First-principles data

## unsupported (-111) nanosheet comprising 5 cationic layers of m-HfO2 (P21/c), double-sided H2O adsorption, 2 per side per 44 Å² cell
r2SCAN+rVV10 results
remark: not checked against measurements
effective coordination number (ECoN) of cation layer 1, counted from the surface (average of the two surfaces): 6.5
effective coordination number (ECoN) of cation layer 2, counted from the surface (average of the two surfaces): 6.8
effective coordination number (ECoN) of cation layer 3, counted from the surface (average of the two surfaces): 6.7

## a Ga dangling bond (backed by two As and one O) near the interface of Al2O3 on cation-terminated In0.5Ga0.5As(001), 0.5 Å into the In0.5Ga0.5As from interface 1, the upper cation-terminated (001) face of In0.5Ga0.5As against Al2O3, total charge 0, reaction: Ga• + H2 → Ga-H + H
DFT-r2SCAN results
remark: one path at one site in one model; the released atom ends up bonded, not free; not checked against measurements
initial-state energy relative to the isolated neutral dangling bond and gas-phase H2: -0.03 eV
TS energy referenced to the separated reactants, neutral dangling bond and gas-phase H2: 0.84 eV
reaction energy from isolated reactants to isolated products: 1.56 eV

## hydrogenated amorphous silicon carbonitride (SiCN:H) with 39% H (modelled as Si36N22C28H54), reaction Si-C + HCl → Si-Cl + H-C of one molecule with one Si-C bond, mean over 3 typical bonds
r2SCAN on r2SCAN+rVV10 geometries results
remark: the same calculation in r2SCAN+rVV10 missed its lab check on reaction energies; the glass is a bond-switching model; many such bonds gave no path
reaction energy relative to the gas-phase molecule and the pristine glass (negative = exothermic): 0.64 eV

## dissociative electron ionisation of an isolated GaHI2 molecule into GaI2⁺, atomic hydrogen and 2 outgoing electrons
r2SCAN-D4//ωB97X-D3(BJ) results
remark: not checked against measurements
0 K thermochemical limit for the reaction: 10.43 eV

## gas-phase dissociative electron attachment e⁻ + InH2(OEt) → InH2⁻ + OEt
CCSD(T)//ωB97X-D3(BJ) results
remark: not checked against measurements; a structure keeps a stray imaginary mode
0 K thermochemical limit for the reaction: 2.03 eV

## Ta(CH3O)5 adspecies on the Al termination of Al3Ta(110)
optB88-vdW//rev-vdW-DF2 results
remark: the same calculation in rev-vdW-DF2 missed its lab check; some starts fell apart, so it may be short-lived
energy of adsorption (negative = exothermic): -3.54 eV
ΔE_f [Ta(s), CH4(g), H2O(g), H2(g) reference]: -2.06 eV

## oxidation of the Si-Si bond in the silicon cluster model SiH2(OH)-SiH(SiH3)2 by H2O2 in aqueous solution, 3 additional explicit water molecules, 1 M etchant, stepwise oxidation
ωB97M-V/SMD//B3LYP-D4 results
remark: this method missed its lab check
E_el(product complex) − E_el(separated reactants): -554.9 kJ mol⁻¹

## substitutional La on the Ti site in the TiN(111)/orthorhombic Hf0.5Zr0.5O2/TiN(111) stack with 5.6 extra O atoms per nm², at interface 1, in the electrode monolayer next to the oxide, with 3 N–defect and 3 O–defect bonds, 6.3×10¹³ cm⁻²
DFT-PBEsol results
remark: one site in one model
Bader charge of the La atom: 1.36 e

## HCl adsorbed on amorphous Si3N4 with 4.3 F and 4.3 NH per nm², non-dissociative adsorption, θ = 0.86 nm⁻²
r2SCAN+rVV10 results
remark: one small patch, and a learned potential made the glass; the surface is metastable, as it has a lower form
shortest donor-H-to-acceptor distance in Cl-H···N hydrogen bonds from the adsorbate: 1.68 Å
largest Δd(Cl-H) on adsorption: 0.079 Å

## free pair of neutral chromium and zirconium atoms, pair energy minus the sum of the isolated-atom energies, lowest state found
scalar-relativistic MP2 results
remark: not checked against measurements
two-body interaction energy at 0.8 Å separation: 295.3 eV
two-body interaction energy at 0.9 Å separation: 168.4 eV
two-body interaction energy at 1 Å separation: 96.96 eV
two-body interaction energy at 1.1 Å separation: 55.12 eV

## normal spinel Al2MgO4, point defect In_{Mg}
DFT-HSE06 results
remark: this method missed its lab check on levels
zero-phonon line (ZPL) for hole capture at q = 0: 5.86 eV
reorganisation energy λ for hole capture by a centre of charge 0: 1.15 eV
mean phonon energy of the q → q + 1 hole-capture transition with q = 0: 90 meV
HR factor S, lower limit (h⁺ capture, charge state 0): 12.8
classical barrier height E_b for nonradiative h⁺ capture at q = 0: 4.83 eV
emission maximum assuming radiative hole capture by a center of charge 0: 4.71 eV

## the reaction Ta(NH3)Cl3* → Ta(NH3)Cl2* + Cl* on N-terminated ε-TaN(10-11)
RPBE//rev-vdW-DF2 results
remark: this method puts whole depositions too far uphill
ΔE_rxn (species adsorbed separately): -0.75 eV

## Ru(C2H5)Cp(CO)2 adsorbed on Ru(0001) precovered with 7.5 O per nm², periodic surface cell of 1.59 square nanometres
rev-vdW-DF2 results
remark: an adsorbed state may be short-lived
q_ads (Bader): -0.48 e
ΔWF on adsorption: -1.17 eV
highest harmonic vibrational frequency of the adsorbate: 3171 cm^-1

## oxygen adatom on the clean TiN (100) surface, 0.86/nm² coverage
RPA@PBEsol//r2SCAN+rVV10 results
remark: not checked against measurements; a bond of the surface opens
adsorption energy, defined as E(adsorbate/surface) − E(surface) − E(free adsorbate): -5.44 eV

## the reaction SiClN(C(CH3)(NCH3))(CH3)* → SiN(C(CH3)(NCH3))(CH3)* + Cl* on Si-terminated IrSi(011) (axes b < a < c)
optB88-vdW//rev-vdW-DF2 results
remark: not checked against measurements
ΔE_rxn (species adsorbed separately): 0.01 eV

## Mg/Sn co-substituted wurtzite AlN with cation-site fractions of 4.17% Mg and 4.17% Sn, fully relaxed, single Al44Mg2Sn2N48 SQS
r2SCAN+rVV10 results
Q_Bader(Al), mean: 2.50 e
Q_Bader(Mg), mean: 1.69 e
Q_Bader(Sn), mean: 2.04 e
Q_Bader(N), mean: -2.45 e

## Mo (110), bare, reaction Ru(tmm)(CO)3 → Ru(tmm)(CO)2* + CO* (Ru(tmm)(CO)3 = tricarbonyl(trimethylenemethane)ruthenium) at a full inhibitor layer of acetylacetone (enol) (bound by Hacac → C5H7O2* + ½ H2; 3.3 per nm²), supercell area 1.54 nm², p_gas = 10 Pa
transition-state theory on rev-vdW-DF2//r2SCAN+rVV10 results
remark: not checked against measurements; a higher saddle may lie on the way; an unconfirmed saddle; with estimated vibrations
E_a(from adsorbed state, 250 °C) in the Arrhenius rate law: 2.78 eV
log10 k_fwd (k_fwd in s⁻¹, adsorbed reactant) at 250 °C: -15.9
log10 of the backward rate constant (s⁻¹) at 250 °C: -6.7
log10 of the reactive sticking coefficient at 250 °C: -30.3

## Zn/Ti co-substituted wurtzite GaN with cation-site fractions of 16.7% Zn and 16.7% Ti, (0001) film, biaxial strain ε = +2%, one quasi-random cation arrangement in a Ga32Zn8Ti8N48 cell
r2SCAN+rVV10 results
effective CN of N: 3.9
average first-shell bond length of N: 1.969 Å

## a-InGaZnO4 (low density, 5.53 g/cc), 11 O atoms (those within 4 Å of the defect) at an O vacancy holding one H (charge +1; as H on metal; the missing O was bonded to 1 Ga and 2 Zn; nearest metals Zn at 2.1 Å, Ga at 2.2 Å, Zn at 2.5 Å, Zn at 3.3 Å and Ga at 3.8 Å)
DFT-r2SCAN results
remark: not checked against measurements; a learned potential made the glass; includes a lasting rearrangement of the glass; without the cell's charged background, about 0.2 eV higher per unit of positive charge
mean O 1s ΔBE (initial state, same atoms, defective minus defect-free): 0.16 eV

## the gas-phase reaction GeH3(OtBu) → GeH2 + tBuOH
PBE0-D3(BJ) results
transition-state imaginary wavenumber (magnitude): 1514 cm^-1
d(Ge-H) of the breaking bond in the transition state: 1.623 Å
d(Ge-O) of the breaking bond in the transition state: 1.983 Å
forming O-H bond length in the transition state: 1.367 Å

## the reaction Si2H6* + Br* → SiH3SiH2* + HBr* on Si-terminated C54-TiSi2(111) precovered with 8.8 Br per nm², 1.36 nm² cell
harmonic transition-state theory on r2SCAN+rVV10//rev-vdW-DF2 results
remark: the same calculation in rev-vdW-DF2 missed its lab check on clean surfaces' barriers; the surface itself rearranges; the layer has a lower arrangement that the search missed; the barrier may be too high, as the path starts above the reactants' lowest state; the layer rearranges into a lower form than its reference; the search may have missed a lower arrangement of the layer; may include a further rebuilding of the surface; the layer is metastable
log10(k_f/s⁻¹) at 200 °C, per site at unit coverages: -11.0
log10(k_f/s⁻¹) at 300 °C, per site at unit coverages: -7.1
log10(k_f/s⁻¹) at 400 °C, per site at unit coverages: -4.4

## reaction YOBr(g) → YBr(g) + O(g)
B2GP-PLYP-D3(BJ)//ωB97X-D3(BJ) results
remark: not checked against measurements
ΔE_diss(0 K): 6.68 eV

## non-crystalline In-Zn oxide of metal composition In:Zn = 2:1, In atom (bonded to 6 O at 2.12 to 2.37 Å), undefected host, quenched structure no. 2
r2SCAN with semicore states results
remark: such values missed their lab check, which had only other elements; a learned potential made the glass
quadrupole coupling constant C_Q of ¹¹⁵In: 264 MHz

## Cs5Hg19 [I4/m], r2SCAN-optimized geometry
DFT-PBEsol results
ballistic conductance per unit area across the (001) plane: 0.115 ×10¹⁵ S/m²
ballistic conductance per unit area across the (100) plane: 0.186 ×10¹⁵ S/m²
ballistic conductance per unit area across the (110) plane: 0.183 ×10¹⁵ S/m²
ballistic conductance per unit area across the (101) plane: 0.159 ×10¹⁵ S/m²
ballistic conductance per unit area across the (111) plane: 0.168 ×10¹⁵ S/m²